DFT results

r2SCAN meta-GGA run on Si replacing C near the SiO2/4H-SiC interfaces on both polar faces (model 3), 4H-SiC(000-1) C face against SiO2, interface 2, 0.5 Å into the 4H-SiC, 4 Si nearest neighbours (remark: one site in one model; one charge is only metastable; includes a wider rearrangement of the stack; not converged with the cell's size; the same calculation in HSE06 missed its lab check) finished: Et − Ev (+2/+1), 4H-SiC = -0.95 eV